{"formula": "Aurivillius-phase SrBi2Ta2O9", "sg": "Cmc21", "case": "interstitial Ar", "xc": "r²SCAN", "Bader charge on Ar for defect charge state q = 0 [e]": -0.03}
{"formula": "tetragonal ordered In0.5Al0.5P", "sg": "P-4m2, No. 115", "case": "Ar_i", "xc": "r²SCAN", "Bader charge on Ar for defect charge state q = +2 [e]": -0.10, "Bader charge on Ar for defect charge state q = 0 [e]": -0.19}
{"formula": "HfZrO4", "sg": "P-1", "case": "interstitial Ar, an ordered alloy", "xc": "r²SCAN", "remark": "this charge state isn't settled", "Bader charge on Ar for defect charge state q = -1 [e]": -0.11}